{"compound": "Co₅Nb", "space_group": "Cmmm", "method": "HSE12s", "remark": "doubtful: the cell isn't fully relaxed", "net magnetization [μ_B/atom]": 1.6}
{"compound": "Al₂Co₃V", "space_group": "P4/mmm", "system": "+2.4% uniaxial strain along [001], other dimensions held", "method": "PBEsol", "net magnetization [μ_B/atom]": 0.4}